crystal; method; activation barrier from the adsorbed reactant [eV]
scission of chemisorbed COOH into adsorbed CO₂ and adsorbed H on CsCl-type RuSi(110) with Ru/Si termination; RPBE//rev-vdW-DF2; 1.17